First-principles data

PBEsol predicts that RbCo₂P₂ in No. 139 has a crystallographic density Dx of 4.904 g cm⁻³, a mean NN distance of 2.417 Å, a lattice parameter a of 3.627 Å, a c lattice constant of 13.65 Å and a mean distance between the rubidium site and the 20 closest atoms of 3.627 Å.